the reaction CH2C(CH)N* → CH2CCH* + N* on Ni/Si-terminated NiSi(010) (axes b < a < c)
functional: RPBE//rev-vdW-DF2
activation barrier from the adsorbed reactant: 1.33 eV

amorphous InGaZnO4 with a surface OH concentration of 6.9 per nm², reaction O-TiCl3* + H2O → O-TiCl2(OH)* + HCl (co-reactant's ligand exchange; following O-H* + TiCl4 → O-TiCl3* + HCl; the grafted Ti is bonded to one O and one OH of the surface), surface cell area 1.16 nm²
functional: transition-state theory on HSE06-D3(BJ)//r2SCAN+rVV10
remark: r2SCAN+rVV10 missed its lab check on barriers; one patch of a glass that a learned potential made; the products lie above the transition state
log10 of the rate of crossing the barrier in s⁻¹ (from the gas at 1 Torr, per free site, 100 °C): 2.3
log10 of the rate of crossing the barrier in s⁻¹ (from the gas at 1 Torr, per free site, 200 °C): 2.2
log10 of the rate of crossing the barrier in s⁻¹ (from the gas at 1 Torr, per free site, 300 °C): 2.1
log10 of the rate of crossing the barrier in s⁻¹ (from the gas at 1 Torr, per free site, 400 °C): 2.1
log10 of the rate constant of crossing the barrier in s⁻¹ (from the adsorbed state, 100 °C): 4.7
log10 of the rate constant of crossing the barrier in s⁻¹ (from the adsorbed state, 200 °C): 6.4

gaseous RuH2(CO)3⁺, doublet, rearranged, cation of: tricarbonyldihydridoruthenium
functional: ωB97X-D3(BJ)
Hirshfeld charge on the Ru atom: 0.42 e
Hirshfeld charge on each H atom: 0.07 e
Hirshfeld spin population on the Ru atom: 0.97
Hirshfeld spin population on each H atom: 0.01

pristine RuAl (110) facet, Si atom (in Cl2Si; bonded to 2 Cl, and to 2 Ru of the surface) of reacted SiHCl3 (split into Cl2Si (on Ru), H (on Ru) and Cl (on Al and Ru)), at a coverage of 1.00/nm²
functional: RPBE ΔSCF on r2SCAN+rVV10 geometries
remark: its lab check passed, but had no case like this; other products may be lower
core-level Si 2p3/2 binding energy (from the Fermi level, calibrated to one measured line): 100.26 eV

the gas-phase dissociation SeCl(SMe) → SeCl + SMe
functional: B2GP-PLYP-D3(BJ)//ωB97X-D3(BJ)
remark: not checked against measurements
bond dissociation energy at 0 K: 2.40 eV

pristine platinum (111) surface, one impact of a neutral 4 eV Xe atom, projectile launched 45° from the normal, aimed to miss one top-layer platinum atom by 0.70 Å and another by 1.57 Å, 0 K substrate
functional: r2SCAN molecular dynamics
remark: not checked against measurements; one trajectory, not a mean
number of the slab's bonds left broken: 0.00

the reactant complex of the gas-phase silylation AlF3 + SiH2Cl2 → Al(SiHCl2)F2 + HF, singlet
functional: r2SCAN-D4//ωB97X-D3(BJ)
remark: not checked against measurements
enthalpy at 298 K relative to the separated reactants: -61.3 kJ/mol

amorphous 3:1:1 indium-gallium-zinc oxide, O atom (bonded to 1 In and 3 Zn at 1.92 to 2.15 Å), melt-quench model no. 1, without defects
functional: DFT-r2SCAN
remark: such values missed their lab check; a learned potential made the glass
quadrupole coupling C_Q of ¹⁷O: -3.46 MHz
field-gradient asymmetry η: 0.33

P-doped amorphous SiO2 (PSG) with eight Si atoms for every P atom (simulation cell Si32P4O74), reaction Si-O + H2O → Si-OH + H-O of one molecule with one Si-O bond, minimum encountered when sampling such bonds
functional: rev-vdW-DF2 on r2SCAN+rVV10 geometries
remark: the same calculation in r2SCAN+rVV10 missed its lab check on reaction energies; the glass is a bond-switching model
reaction energy (from the free gas and the empty glass, negative if favourable): -0.67 eV

O dangling bond (backed by two Hf) near the interface of amorphous HfO2 on monolayer WSe2, 1.0 Å into the a-HfO2 from interface 2
functional: HISS
remark: one site in one model; shallow levels aren't counted; a metastable neutral radical may be missing
stable charge across the gap of monolayer WSe2: -1 e

OH-terminated amorphous Al2O3 (7.2 OH nm⁻²), reaction O-H* + AlMe2(OiPr) → O-AlMe(OiPr)* + CH4 (AlMe2(OiPr) = isopropoxodimethylaluminium) at a full inhibitor layer of acetylacetone (enol) (bound by Hacac + OH* → C5H7O2* + H2O; 3.6 per nm²), 1.11 nm² surface unit cell
functional: optB88-vdW//r2SCAN+rVV10
remark: not checked against measurements; one patch of a glass that a learned potential made; the slab has a lower form
transition-state energy (relative to the separated reactants): -0.18 eV
activation barrier (from the adsorbed state): 1.56 eV
shift of the transition-state energy by the inhibitor (inhibited less uninhibited surface, each at its best site): 1.64 eV
reaction energy (from the separated reactants to the adsorbed products): -2.07 eV
reaction energy (from the separated reactants to the separated products): -1.95 eV

dissociation of adsorbed (CH3)3CNH2 into (CH3)3CNH* and H* on Si-terminated Mo5Si3(110)
functional: rev-vdW-DF2
remark: not checked against measurements
reaction energy (each species adsorbed separately): -0.88 eV

isolated neutral Ni–La atom pair, best candidate found for the electronic ground state
functional: scalar-relativistic r2SCAN
energy of the next electron configuration found above the lowest (1.6 Å apart): 0.28 eV
energy of the next electron configuration found above the lowest (1.8 Å apart): 0.02 eV
energy of the next electron configuration found above the lowest (2 Å apart): 0.17 eV

L12 Al3Sc(111) / 4 atomic planes of hcp Ru(0001) / L12 Al3Sc(111) junction, stack listed bottom to top, 3:13:3 surface unit cells, maximum strain 1.8%, twist between close-packed rows of successive crystals 16° then 16°, leads aligned
functional: PBEsol + Landauer transport
remark: the same calculation in r2SCAN missed its lab check on sharp joins of pure metals; an idealized interface
specific resistance: 2.01 fΩ m²
mean electron reflection probability: 52.4 %
Landauer conductance per area: 0.2601 ×10¹⁵ S/m²

the third transition state in the aqueous cleavage of the Si-Si bond of Si(SiH3)2(OH)-SiH3 (a cluster model of silicon) by HF2⁻, 4 further explicit waters, etchant at 1 mol/L, associative path; at this point: 2 H transfers
functional: B3LYP-D4/C-PCM
Si-Si distance (bond to the leaving group): 3.999 Å
magnitude of the imaginary frequency: 655 cm-1

oxidation of the Si-Si bond in the silicon cluster model Si(SiH3)2(OH)-SiH3 by aqueous H2O2/NH3, multi-step oxidation pathway, 3 extra explicit waters, 1 mol L⁻¹ pre-associated etchant
functional: r2SCAN-D4/SMD//B3LYP-D4
remark: this method missed its lab check; the change with temperature is unreliable
log10 of the Eyring rate per bond in s⁻¹ (80 °C, 1 mol/L of preassociated etchant): 4.5

PtI2 adsorbate on PtSi(011) with Si termination, indexed with axes b < a < c
functional: detailed balance with unit sticking on RPBE//rev-vdW-DF2
remark: the same calculation in rev-vdW-DF2 missed its lab check on binding energies
log10 of the desorption rate constant in s⁻¹ (200 °C): -17.1
log10 of the desorption rate constant in s⁻¹ (300 °C): -11.2
log10 of the desorption rate constant in s⁻¹ (400 °C): -7.0

F⁻-promoted Si–O bond hydrolysis of the SiO2 cluster model SiF3-OSiH3 in water, 3 extra explicit H2O, [etchant] = 1 M, associative pathway
functional: DLPNO-CCSD(T)/CBS//B3LYP-D4 plus ωB97M-V/SMD solvation
remark: this method missed its lab check
Gibbs energy of the reactant complex relative to the separated reactants (25 °C): 35.2 kJ/mol
Gibbs energy of the first intermediate relative to the separated reactants (adduct, 25 °C): -28.9 kJ/mol
Gibbs energy of the second transition state relative to the separated reactants (Si-O forms, 25 °C): -13.6 kJ/mol
Gibbs energy of the second intermediate relative to the separated reactants (adduct, 25 °C): -25.2 kJ/mol
Gibbs energy of the third intermediate relative to the separated reactants (adduct, 25 °C): 18.0 kJ/mol
Gibbs energy of the fourth transition state relative to the separated reactants (Si-F breaks and H transfer, 25 °C): 35.3 kJ/mol

amorphous 4:2:3 indium-gallium-zinc oxide, Zn atom (bonded to 4 O; 2.39 Å from the defect) at interstitial H (charge +1; as a hydroxyl; nearest metals Ga at 2.3 Å, Zn at 2.4 Å, Ga at 2.8 Å, In at 3.1 Å and Zn at 3.2 Å)
functional: HSE06 on r2SCAN geometries
remark: such values missed their lab check; a learned potential made the glass
quadrupole coupling C_Q of ⁶⁷Zn: 19.7 MHz

BeSe [F-43m, no. 216], γ-line for a rigid shift of 1/6[11-2] on the (111) plane, glide set, on the plane adjacent to a pre-existing intrinsic stacking fault, as in twinning
functional: PBEsol on r2SCAN geometries
remark: not checked against measurements
unstable stacking fault energy (relaxed only along the normal, relative to the perfect crystal): 1070 mJ/m²
fault energy after the whole slip (relaxed only along the normal, relative to the perfect crystal): 21.1 mJ/m²

BN [F-43m, no. 216], under [110] uniaxial tensile stress
functional: DFT-r2SCAN
remark: past the first instability in r2SCAN
transverse strain (along [001], at 15% tensile strain): -2.8 %
transverse strain (along [001], at 17.5% tensile strain): -3.2 %
transverse strain (along [001], at 20% tensile strain): -3.6 %
transverse strain (along [001], at 22.5% tensile strain): -3.9 %
transverse strain (along [001], at 25% tensile strain): -4.1 %
transverse strain (along [001], at 27.5% tensile strain): -4.4 %

isolated neutral Al–Cr atom pair, lowest electronic state found, relative to the separated-atom limit
functional: scalar-relativistic CCSD(T)
remark: not checked against measurements
interaction energy (2.4 Å apart): -1.083 eV

W(CH2)(CH3)5* → W(CH3)5* + CH2* on W(110)
functional: harmonic transition-state theory on r2SCAN+rVV10//rev-vdW-DF2
remark: the same calculation in rev-vdW-DF2 missed its lab check on barriers; a lower path, on which other bonds change too, may exist; a reactant or product has no intact minimum
log10 of the backward rate constant in s⁻¹ (300 °C, per site at unit coverages): -2.1

beta-Si3N4 [P6_3/m, no. 176], B substituting for Si paired with C substituting for N, charge +1, spin 1/2, on the N site with 3 Si at a mean 1.73 Å, about C1 symmetry, nucleus: Si with 4 N at 1.70 to 1.90 Å, 2.71 Å from the atom with the most spin
functional: DFT-HSE06
net spin on the atom (in its Voronoi cell): 0.006 electrons
net s spin on the atom (in its PAW sphere): 0.001 electrons
net p spin on the atom (in its PAW sphere): 0.001 electrons
net d spin on the atom (in its PAW sphere): 0.001 electrons

HCOOH* dissociation to HCOO* + H* on F/Ir(111) with 11.6 F atoms/nm², 1.03 nm² surface supercell
functional: optB88-vdW//rev-vdW-DF2
remark: the same calculation in rev-vdW-DF2 missed its lab check on clean surfaces' barriers; the barrier may be too high, as the path starts above the reactants' lowest state
activation barrier from the adsorbed reactant: 1.07 eV
reverse activation barrier from the separately adsorbed products: 1.15 eV
energy of the transition state less that on the clean surface, both relative to the gas: -0.35 eV

gaseous P(iPr)Cl2⁺, doublet, cation of: dichloro(isopropyl)phosphine
functional: ωB97X-D3(BJ)
Hirshfeld charge on the P atom: 0.44 e
Hirshfeld charge on the isopropyl ligand: 0.29 e
Hirshfeld charge on each Cl atom: 0.14 e
Hirshfeld spin population on the P atom: 0.59
Hirshfeld spin population on the isopropyl ligand: 0.13
Hirshfeld spin population on each Cl atom: 0.14

As substituting for Si at the coincidence interface of C54 TiSi2(001) with Si-terminated 3C-SiC(111), one solute in every 0.59 nm², 3:7 surface cells coincident, 10.7° twist, SiC lattice strained by 1.6% and 1%, axes ordered from a (shortest) to c (longest)
functional: DFT-PBEsol
remark: not checked against measurements; an idealized interface, with no sites tried inside the SiC
segregation energy from a substitutional site in bulk TiSi2 (negative if bound) (most stable site): 0.00 eV

transition state 1 in the aqueous-phase Si–O scission of the SiO2 model cluster Si(OSiH3)(OH)2-OSiH3 by HF, 2 further explicit waters, etchant at 1 mol/L, associative path; at this point: Si-F forms and 2 H transfers
functional: ωB97M-V/SMD//B3LYP-D4
Si-O Wiberg bond order (bond to the leaving group): 0.69
intrinsic atomic orbital charge on the central Si: 1.91 e
intrinsic atomic orbital charge on the leaving O: -1.01 e
Si-F Wiberg bond order (forming bond): 0.24

amorphous SiO2 with a surface OH density of 4.1 nm⁻², C atom (in C5H9N2, which has no bond to the surface; bonded to H and 2 N) of reacted 1,3-dimethylimidazol-2-ylidene (turned into C5H9N2 (with H from the slab, with no bond to the surface)), at a coverage of 0.69/nm²
functional: r2SCAN+rVV10
remark: one small patch, and a learned potential made the glass; the surface is metastable, as it has a lower form; other products may be lower
bond length C-H: 1.08 Å
bond length C-N: 1.33 Å
height above the adsorbate-free surface's top heavy atom: -0.4 Å

germanium-doped Hf0.5Zr0.5O2, monoclinic P21/c polymorph, 25% cation-site doping, zero external stress, random alloy modelled by one Hf12Zr12Ge8O64 SQS
functional: DFT-r2SCAN
remark: not checked against measurements; the monoclinic phase is strongly distorted
calculated band gap (counting any defect levels): 3.89 eV

Ti monovacancy in a-TiSi, arithmetic mean over sites
functional: DFT-r2SCAN
remark: not checked against measurements; a learned potential made the glass; sites were chosen for an easy hop of the host's atom
barrier for a neighbouring Ti atom to hop in: 0.91 eV

native oxide of molybdenum, modeled as amorphous MoO3 with 4.1 OH per nm², H2 adsorbed, 1.46 nm² slab cell, gas phase at 10 Pa
functional: transition-state theory on ωB97M-V//r2SCAN+rVV10
remark: not checked against measurements; one patch of a glass that a learned potential made
log10 of the equilibrium fractional coverage by the intact molecule, ignoring reactions (250 °C): -7.9